Computed values

Crystal	Space group	Theory	Result
ordered Sr₀.₅Ca₀.₅Ga₂O₄	Imm2, No. 44	hybrid DFT (HSE06)	calculated bandgap 4.72 eV
ilmenite-type VCuO₃	R-3, No. 148	hybrid DFT (HSE06)	calculated E_g^dir 1.46 eV